Calculated properties

| formula | symmetry | functional | average volume per atom [Å³/atom] |
|---|---|---|---|
| SnPb3S4 | Cmmm | PBEsol | 25.2 |